interstitial O near the interface of monoclinic HfO2(001) on amorphous SiO2 (2.1 Å into the monoclinic HfO2 from interface 1, bonded to 1 O at charge +2, bonded to 1 Hf + 2 Si at charge -2) was studied in DFT-HSE06 (remark: one site in one model; a metastable level; includes a wider rearrangement of the stack; the defect moves or rebonds away from this site; not converged with the cell's size; its depth differs with its charge; this method missed its lab check; includes rebonding), where its vertical level above valence band of monoclinic HfO2 (charge +1 to 0) equals 4.23 eV, its relaxation energy after the vertical transition (charge +1 to 0) equals 3.05 eV and its mass-weighted displacement ΔQ between the charge states (+1/0) equals 25.6 amu^½ Å.